We ran LMBJ on Cd4MgHgSe5Te (space group Cm) and found that its hole eff. mass (directional harmonic avg.) is 0.451 m0.
We ran TM on MgZnGe₂As₄ (space group No. 82) and found that its hole eff. mass (directional harmonic avg.) is 0.132 m0.
When CsRb₂Au₃ (space group No. 123) is calculated with DFT (r2SCAN), the hole eff. mass (directional harmonic avg.) is 0.190 m0.
When NaSbTe₂ (space group No. 99) is calculated with DFT (r2SCAN) (remark: doubtful: the gap is so narrow that the bands may be inverted), the hole eff. mass (directional harmonic avg.) is 0.066 m0.
We ran AM05 on Sc₂O₂S (space group No. 164) and found that its hole eff. mass (directional harmonic avg.) is 0.686 m0.
We ran DFT (PBEsol) on Gd₄O₄SeS (space group No. 12) and found that its hole eff. mass (directional harmonic avg.) is 0.712 m0, its polycrystalline shear modulus in the Voigt-Reuss-Hill approximation is 62.63 GPa, its VRH-averaged elastic modulus E is 159.6 GPa, its maximum phonon frequency at Γ (simulation cell) is 494.2 cm^-1, its max. atomic spin moment m_s is 6.852 μB and its Gd₂O₂S–Gd₂O₂Se mixing energy (P-3m1 endmembers as reference) is 5.252 meV atom⁻¹.
We ran DFT (PBEsol) on YAlO₃ (space group No. 148) and found that its hole eff. mass (directional harmonic avg.) is 1.659 m0, its polycrystalline shear modulus in the Voigt-Reuss-Hill approximation is 69.71 GPa, its VRH-averaged elastic modulus E is 185.0 GPa, its C11 is 302.9 GPa and its C12 is 158.6 GPa.
When Hf2SnTiO8 (space group Cmm2) is calculated with r2SCAN+D3(BJ)-ATM, the hole eff. mass (directional harmonic avg.) is 1.910 m0.
When MgZnGe2O6 (space group C2/c) is calculated with DFT (PBEsol) (remark: doubtful), the hole eff. mass (directional harmonic avg.) is 2.384 m0.
We ran DFT (PBEsol) on SrTiBr₆ (space group No. 166) (remark: doubtful) and found that its hole eff. mass (directional harmonic avg.) is 3.290 m0.
When BaSrTiS₄ (space group No. 11) is calculated with EV93 (remark: doubtful), the hole eff. mass (directional harmonic avg.) is 1.117 m0.
When LiHfIrGe (space group F-43m) is calculated with DFT (PBEsol), the hole eff. mass (directional harmonic avg.) is 0.624 m0, the polycrystalline shear modulus in the Voigt-Reuss-Hill approximation is 74.91 GPa, the VRH-averaged elastic modulus E is 195.3 GPa, the C11 is 223.9 GPa and the C12 is 136.5 GPa.
When CdAlAsS (space group No. 160) is calculated with DFT (PBEsol), the hole eff. mass (directional harmonic avg.) is 0.241 m0, the polycrystalline shear modulus in the Voigt-Reuss-Hill approximation is 27.94 GPa, the VRH-averaged elastic modulus E is 73.54 GPa, the C11 is 108.5 GPa and the C12 is 45.93 GPa.
We ran r2SCAN+rVV10 on Ge6SeS5 (space group Cm) (remark: doubtful: the gap is so narrow that the bands may be inverted) and found that its hole eff. mass (directional harmonic avg.) is 0.639 m0.
When NaTlSe2 (space group R-3m) is calculated with revTPSS (remark: doubtful: the gap is so narrow that the bands may be inverted), the hole eff. mass (directional harmonic avg.) is 0.919 m0.
When Na₂CdSiSe₄ (space group No. 121) is calculated with r2SCAN+D3(BJ), the hole eff. mass (directional harmonic avg.) is 0.892 m0.
When YSbV₂O₈ (space group No. 119) is calculated with r2SCAN+D3(BJ)-ATM, the hole eff. mass (directional harmonic avg.) is 1.682 m0.
When ordered AlP₀.₈Sb₀.₂ (space group No. 44) is calculated with DFT (LDA), the hole eff. mass (directional harmonic avg.) is 0.337 m0.
When MgInAlO4 (space group Imma) is calculated with DFT (PBEsol), the hole eff. mass (directional harmonic avg.) is 1.417 m0, the polycrystalline shear modulus in the Voigt-Reuss-Hill approximation is 75.67 GPa, the VRH-averaged elastic modulus E is 195.9 GPa, the polycrystalline Poisson's ratio ν (Hill average) is 0.294 and the v_L (polycrystal) is 7.290 km s⁻¹.
We ran DFT (r2SCAN) on MgCd4Se5 (space group I-4) and found that its hole eff. mass (directional harmonic avg.) is 0.315 m0 and its maximum phonon frequency at Γ (simulation cell) is 275.4 cm^-1.
When FrKAg₂Te₂ (space group No. 164) is calculated with DFT (r2SCAN), the hole eff. mass (directional harmonic avg.) is 0.180 m0.
When Ba₃GeS₅ (space group No. 215) is calculated with PBEsol+D3, the hole eff. mass (directional harmonic avg.) is 0.834 m0.
We ran optPBE-vdW on SnHfSi2O7 (space group C2) (remark: doubtful) and found that its hole eff. mass (directional harmonic avg.) is 1.998 m0.
We ran LMBJ on YBO2S (space group Cmc21) (remark: doubtful) and found that its hole eff. mass (directional harmonic avg.) is 1.323 m0.